Computed values

With r2SCAN meta-GGA, we obtain for a hydrogen–magnesium defect pair (H_i–Mg_Ti) in rutile titanium dioxide (space group #136) (q = -1) (remark: such values missed their lab check, which had only other elements) an initial-state chemical shift of the titanium 2p binding energy for one atom 2.5 Å from the centre of the defect, referenced to the perfect lattice of -0.18 eV, a Ti 2p ΔBE (initial state, defective minus perfect crystal, 2-atom average at 2.9 Å from the defect center) of -0.16 eV and an initial-state chemical shift of the titanium 2p binding energy for one atom 3.8 Å from the centre of the defect, referenced to the perfect lattice of -0.21 eV.